First-principles data

Task: estimate the PBEsol on HSE06 geometries result for a vacancy of Si next to a vacancy of Si in diamond cubic Si [Fd-3m] (charge +1, spin 1/2, about C2h symmetry, nucleus: Si with 4 Si at 2.34 to 2.38 Å, 3.86 Å from the atom with the most spin, mean of 4 alike) (remark: the ground state is unsure; not the lowest state that a search found; the isotropic part lacks core polarization).
Answer: ²⁹Si isotropic hyperfine coupling constant -16.3 MHz and ²⁹Si dipolar hyperfine coupling T (A∥ = a_iso + 2T) -2.16 MHz